Simulation summary

SnBi (space group Fm-3m) | r²SCAN+rVV10 | formation energy: 0.07 eV per atom
orthorhombic Fe2OF3 (space group Amm2, no. 38) | r²SCAN+U | formation energy: -2.30 eV per atom
tetragonal ThRhIn5 (space group P4/mmm, no. 123) | DFT (r2SCAN) | formation energy: -0.50 eV per atom
cubic BaTl6Bi (space group Fm-3m, no. 225) | r²SCAN+rVV10 | formation energy: -0.13 eV per atom